Calculated properties

[WC] cubic CdSe(110) surface [F-43m], film 6.6 angstroms in thickness: computed Eg = 1.48 eV; vs experiment: bulk CdSe (sphalerite, F-43m): band gap = 1.7 eV (300 K, direct)
[MACE-MPA-0+D3(BJ) (machine-learned potential)] Mg2 S1 Te2 Zn1 [P3m1], neutral Vac_Te defect (next to 4 Mg), 24-atom cell, chemical potentials of the pure elements: energy of formation = 3.60 eV
[PBEsol] CsLi2Cl3 [Cmcm], Cd substituting for Li, 1 in 8: ΔE_sub = 3.58 eV
[PBEsol] Ge3 Mn2 Ni1 Pd3 [Amm2]: cell volume per atom = 13.9 Å3/atom
[PET-MAD-S 1.6 (machine-learned potential)] Zr3CN2 [Immm]: lowest zone-centre optic mode frequency (negative when imaginary) = 165.7 cm-1
[PET-OMat-S (machine-learned potential)] Al4 Ni3 Pt1 [Cmmm]: Hill-averaged shear modulus GH = 58.58 GPa, isotropic Young's modulus in the Voigt–Reuss–Hill (VRH) scheme = 157.0 GPa, νH = 0.340, isotropic aggregate VP = 5.561 km s⁻¹, polycrystalline transverse sound velocity = 2.737 km s⁻¹, θD from the mean sound velocity = 392.0 K
[r2SCAN] Al2 N1 P1(11-20) surface [P3m1], film 5.2 angstroms in thickness: conduction band minimum below the vacuum level = 3.70 eV
[BLYP] Al1 Cl3, freestanding sheet: VBM depth below vacuum = 7.68 eV
[PBEsol] alpha-Zr(0001) surface [P63/mmc], film 15.4 angstroms in thickness: electron work function = 4.33 eV; vs experiment: Zr (P63/mmc): work function = 4 eV (polycrystal, preferred literature value)
[PBE] F4 Mg1 Zn1 [Cmmm], Al_Zn defect, 1 in every 4 substituted: lattice parameter a = 6.669 Å, b = 6.742 Å, c = 3.168 Å, average distance from the impurity site to the 6 nearest atoms = 1.865 Å, atomic volume change ΔΩ/Ω0 = 0.818 %
[r2SCAN+SOC] ThRu2Ge2 [I4/mmm], Bi substituting for Ge, 1 in 10: electronic density of states near the Fermi level (within about 0.4 eV) = 0.435 states/eV per atom
[r2SCAN] TaMoCo3Ni3 [Amm2]: electronic density of states near the Fermi level (within about 0.4 eV) = 0.752 states/eV per atom